Relaxed structures from a DFT study of Ag on Zn's site in MgZn7Se8 (F-43m)

They can include metastable forms and reference structures, such as a clean host or a free molecule. Learned potentials proposed many of the starting structures, and made any amorphous part.

A periodic cell (AgMg4Se32Zn27, charge -1), relaxed in DD-RSH-CAM:
64
Lattice="0 11.4043 0 -11.4043 0 0 0 0 11.4043" pbc="T T T"
Zn -8.549 2.855 0.001
Zn -0.003 5.697 -0.001
Zn -2.853 8.551 0.002
Zn -5.706 11.401 -0.001
Se -9.955 1.449 1.445
Se -4.275 1.411 1.408
Se -7.147 4.256 1.439
Se -1.414 4.272 1.411
Se -9.993 7.128 1.408
Se -4.251 7.154 1.446
Se -7.132 9.99 1.41
Se -1.442 9.963 1.44
Zn -8.553 0 2.85
Zn -5.681 2.85 2.844
Zn -8.555 5.722 2.844
Zn -2.852 5.679 2.846
Zn -0.005 8.55 2.848
Zn -5.726 8.553 2.848
Zn -2.854 11.4 2.849
Zn 0 2.851 2.852
Se -7.153 1.448 4.242
Se -9.954 4.25 4.243
Se -4.21 4.21 4.202
Se -7.195 7.194 4.202
Se -1.448 7.152 4.245
Se -4.25 9.956 4.246
Se -1.412 1.412 4.269
Se -9.994 9.993 4.267
Mg -5.697 0.008 5.692
Zn -8.56 2.841 5.716
Zn -2.848 2.851 5.674
Mg -11.396 5.705 5.691
Ag -5.725 5.68 5.715
Zn -8.554 8.557 5.673
Zn -2.852 8.551 5.719
Zn -0.004 11.401 5.698
Se -9.992 1.41 7.123
Se -4.246 1.451 7.148
Se -1.441 4.253 7.143
Se -9.955 7.159 7.147
Se -7.149 9.961 7.142
Se -1.415 9.99 7.125
Se -7.212 4.191 7.205
Se -4.209 7.192 7.188
Zn -2.856 -0.001 8.549
Zn -0.002 2.852 8.546
Zn -2.846 5.721 8.549
Zn -5.681 8.554 8.549
Zn 0 8.55 8.55
Zn -8.549 11.4 8.546
Zn -5.721 2.845 8.557
Zn -8.562 5.681 8.554
Se -7.155 7.155 9.95
Se -7.13 1.413 9.989
Se -1.449 1.449 9.951
Se -9.992 4.273 9.988
Se -4.247 4.25 9.952
Se -1.413 7.129 9.989
Se -9.954 9.955 9.952
Se -4.275 9.991 9.988
Mg -11.398 0.005 11.396
Zn -2.855 2.85 11.401
Mg -5.698 5.707 11.394
Zn -8.553 8.547 11.401

A periodic cell (AgMg4Se32Zn27, net moment 1 μB), relaxed in DD-RSH-CAM:
64
Lattice="0 11.4043 0 -11.4043 0 0 0 0 11.4043" pbc="T T T"
Zn -8.54 2.864 0.019
Zn -2.867 8.536 0.001
Se -4.281 1.42 1.413
Se -9.95 1.454 1.446
Se -1.417 4.263 1.406
Se -9.983 7.122 1.414
Se -7.14 9.986 1.405
Se -1.451 9.953 1.424
Se -7.134 4.269 1.465
Se -4.256 7.148 1.455
Zn -2.845 0 2.831
Zn -2.828 5.691 2.83
Zn -5.712 8.576 2.831
Zn 0 8.558 2.831
Zn -8.549 0.01 2.85
Zn -11.394 2.855 2.851
Zn -5.689 2.857 2.868
Zn -8.546 5.714 2.869
Se -4.161 4.221 4.239
Se -1.433 7.148 4.232
Se -7.182 7.242 4.239
Se -4.255 9.971 4.233
Se -1.404 1.403 4.255
Se -7.153 1.458 4.253
Se -9.945 4.25 4.254
Se -10.001 10 4.254
Zn -2.822 8.581 5.646
Mg -5.696 0.012 5.693
Zn -8.568 2.834 5.73
Zn -2.815 2.809 5.696
Mg -11.392 5.707 5.694
Ag -5.712 5.691 5.677
Zn -8.595 8.589 5.695
Zn -0.01 11.393 5.698
Se -10 1.402 7.133
Se -1.429 4.242 7.137
Se -7.161 9.974 7.137
Se -1.432 9.971 7.128
Se -4.251 1.45 7.153
Se -7.191 4.212 7.192
Se -9.954 7.153 7.153
Se -4.199 7.203 7.158
Zn -2.846 5.644 8.546
Zn -0.004 8.54 8.545
Zn -5.758 8.556 8.545
Zn -2.864 11.399 8.544
Zn -5.735 2.829 8.554
Zn 0.001 2.837 8.559
Zn -8.575 5.668 8.553
Zn -8.565 11.402 8.561
Se -4.269 4.239 9.949
Se -7.164 7.134 9.948
Se -7.14 1.413 9.995
Se -1.46 1.439 9.95
Se -9.991 4.263 9.994
Se -1.444 7.12 9.962
Se -9.964 9.943 9.951
Se -4.283 9.959 9.962
Mg -11.396 0.007 11.397
Zn -2.86 2.846 11.395
Mg -5.697 5.706 11.4
Zn -0.009 5.685 11.396
Zn -8.557 8.542 11.395
Zn -5.718 11.394 11.396

A periodic cell (AgMg4Se32Zn27, charge +1, net moment 2 μB), relaxed in DD-RSH-CAM with forces of up to 0.14 eV/Å left:
64
Lattice="0 11.4043 0 -11.4043 0 0 0 0 11.4043" pbc="T T T"
Zn -0.005 5.684 -0.001
Zn -2.85 8.554 0.002
Se -4.273 1.427 1.427
Se -9.955 1.45 1.449
Se -7.144 4.258 1.428
Se -1.422 4.264 1.419
Se -9.976 7.131 1.427
Se -4.251 7.154 1.434
Se -7.14 9.982 1.419
Se -1.443 9.962 1.436
Zn -5.747 2.834 2.835
Zn -8.571 5.655 2.834
Zn -2.812 5.735 2.807
Zn -5.671 8.592 2.809
Zn -0.013 8.553 2.843
Zn -2.852 11.393 2.845
Zn -8.553 0.01 2.851
Zn -11.395 2.852 2.852
Se -4.192 4.238 4.187
Se -7.167 7.209 4.187
Se -1.439 7.151 4.249
Se -4.253 9.964 4.249
Se -7.157 1.449 4.258
Se -1.431 1.429 4.265
Se -9.953 4.244 4.26
Se -9.977 9.973 4.263
Mg -5.695 0.012 5.694
Zn -8.567 2.833 5.723
Zn -2.838 2.834 5.74
Mg -11.392 5.708 5.692
Ag -5.713 5.69 5.71
Zn -8.571 8.566 5.737
Zn -2.813 8.591 5.667
Zn -0.004 11.4 5.712
Se -9.995 1.407 7.128
Se -1.432 4.259 7.139
Se -7.145 9.969 7.139
Se -1.422 9.983 7.134
Se -4.262 1.452 7.155
Se -7.18 4.223 7.176
Se -9.953 7.144 7.154
Se -4.191 7.209 7.165
Zn -2.858 0.008 8.549
Zn -11.396 8.548 8.549
Zn -5.726 2.837 8.566
Zn -0.002 2.842 8.554
Zn -8.57 5.676 8.562
Zn -2.838 5.653 8.566
Zn -5.75 8.561 8.564
Zn -8.559 11.4 8.554
Se -7.132 1.409 9.989
Se -1.455 1.448 9.953
Se -4.262 4.246 9.953
Se -9.997 4.271 9.989
Se -7.161 7.139 9.95
Se -1.431 7.131 9.97
Se -9.956 9.948 9.952
Se -4.273 9.972 9.969
Mg -11.397 0.007 11.393
Zn -8.558 2.846 11.398
Zn -2.856 2.849 11.393
Mg -5.695 5.709 11.391
Zn -8.554 8.547 11.392
Zn -5.719 11.399 11.402

A periodic cell (AgMg4Se32Zn27, charge +1, net moment 2 μB), relaxed in DD-RSH-CAM:
64
Lattice="0 11.4043 0 -11.4043 0 0 0 0 11.4043" pbc="T T T"
Se -4.268 1.43 1.421
Se -7.15 4.253 1.421
Se -1.417 4.267 1.414
Se -9.974 7.135 1.421
Se -4.244 7.16 1.423
Se -7.138 9.986 1.412
Se -1.441 9.961 1.436
Se -9.957 1.446 1.451
Zn -8.551 0.007 2.847
Zn -5.746 2.835 2.824
Zn -11.395 2.854 2.848
Zn -8.567 5.659 2.825
Zn -2.81 5.741 2.8
Zn -5.662 8.595 2.798
Zn 0 8.558 2.84
Zn -2.844 11.402 2.839
Se -4.204 4.252 4.188
Se -7.15 7.202 4.185
Se -1.438 7.157 4.24
Se -4.245 9.966 4.24
Se -1.429 1.432 4.262
Se -7.158 1.455 4.252
Se -9.945 4.246 4.254
Se -9.972 9.975 4.263
Mg -5.696 0.01 5.689
Zn -8.579 2.823 5.719
Zn -2.842 2.84 5.732
Mg -11.393 5.707 5.689
Ag -5.753 5.654 5.733
Zn -8.561 8.561 5.73
Zn -2.815 8.588 5.662
Zn -0.006 11.398 5.702
Se -10.004 1.399 7.129
Se -1.436 4.254 7.139
Se -9.944 7.142 7.148
Se -7.15 9.967 7.139
Se -1.42 9.982 7.128
Se -4.258 1.455 7.151
Se -7.214 4.193 7.215
Se -4.202 7.201 7.158
Zn -2.85 0.007 8.54
Zn -11.394 8.55 8.539
Zn -5.726 2.813 8.582
Zn -0.002 2.839 8.552
Zn -8.585 5.679 8.581
Zn -2.836 5.655 8.563
Zn -5.747 8.569 8.564
Zn -8.565 11.4 8.552
Se -1.456 1.448 9.948
Se -4.259 4.24 9.944
Se -7.16 7.145 9.944
Se -9.957 9.947 9.948
Se -7.142 1.393 10
Se -10.006 4.262 9.996
Se -1.426 7.136 9.963
Se -4.267 9.977 9.964
Mg -11.398 0.005 11.39
Zn -8.567 2.836 11.396
Zn -2.849 2.851 11.393
Mg -5.696 5.707 11.384
Zn -0.005 5.693 11.401
Zn -8.553 8.553 11.392
Zn -2.841 8.561 11.392
Zn -5.709 11.397 11.403
